We ran r2SCAN on RbTaAs$_{2}$ in R$\bar{3}$m and found that its V/N is 24.8 Å³ per atom.
When AgFe$_{2}$VO$_{6}$ in C2 is calculated with PBE, the site magnetic moment (max.) is 3.20 μ_B, the volume magnetization μ$_{0M}$ is 0.00 T and the energy of the lowest non-ferromagnetic order relative to the ferromagnetic state is -478 meV per magnetic atom.
When Hf$_{2}$Zr$_{3}$N$_{6}$ in C2/m is calculated with r2SCAN, the D$_{calc}$ is 8.51 g/cm^3, the decomposition energy ΔE$_{d}$ (compound minus competing phases) is 36 meV atom⁻¹, the cohesive energy is 7.17 eV atom⁻¹ and the electronic DOS g(E$_{F}$) is 0.24 per eV per atom.
We ran r2SCAN on Mg$_{3}$Cd$_{4}$Pb$_{5}$ in P4/mmm and found that its V/N is 25.3 Å³ per atom.